DFT results

DD-PBE0 on HSE06 geometries gives the Li–Ag complex (Li_Zn–Ag_Zn) in wurtzite ZnO (No. 186) (charge 0, spin 1, about Cs symmetry, nucleus: Ag with 4 O at 2.10 to 2.12 Å, part of the defect and with the most spin) (remark: transition-metal guests' couplings missed their lab check; the orbital term is left out, and may be large) a b(¹⁰⁷Ag) (A∥ = a + 2b) of -8.13 MHz.
r2SCAN + T-matrix and Boltzmann transport gives a La-on-Ga substitution (La_Ga) in alpha-Ga2O3 (No. 167) (neutral, La relaxed off-center, defect concentration 1 × 10²⁰ cm⁻³) (remark: this method missed its lab check; the change in the bonds probably reaches beyond the atoms calculated) a mode-averaged phonon-defect scattering rate at ν = 1.5 THz of 1.6 ns⁻¹, a mode-averaged phonon-defect scattering rate at ν = 2 THz of 7.5 ns⁻¹, a mode-averaged phonon-defect scattering rate at ν = 3 THz of 110 ns⁻¹, a mode-averaged phonon-defect scattering rate at ν = 4 THz of 110 ns⁻¹, a mode-averaged phonon-defect scattering rate at ν = 6 THz of 90 ns⁻¹ and a mode-averaged phonon-defect scattering rate at ν = 8 THz of 150 ns⁻¹.
ωB97M-V/SMD//B3LYP-D4 gives the second intermediate in the aqueous cleavage of the Mo-O bond of MoO2(OH)-OMoO2OH (a cluster model of MoO3) by H2O2 (keeping its O-O bond) (3 further explicit waters, etchant at 1 mol/L, a path on which the metal first binds the new group; at this point: with the bond whole and a new group other than water on the metal) a Wiberg bond order (WBO) of the molybdenum–oxygen bond to the leaving group of 0.65, an IAO charge on the central Mo atom of 1.90 e and a charge of the departing O atom in the intrinsic atomic orbital basis of -0.81 e.
HSE06 predicts that the vacancy–Si complex (V_As–Si_Al) in cubic AlAs (energetically preferred configuration in each charge state) (remark: the pair may not be bound; not checked against measurements) has a CTL (+2/0) referenced to the valence band edge, cell volume changed hydrostatically by -1.5% of 0.831 eV, a CTL (+2/0) referenced to the valence band edge, cell volume changed hydrostatically by +1.5% of 1.001 eV, a charge transition level ε(+2/0) relative to the VBM at +2% biaxial strain in the (001) plane, most favorable defect orientation of 0.898 eV and an ε(+2/0) − E_VBM for the lowest-energy orientation under [110] uniaxial stress at +1% strain of 0.887 eV.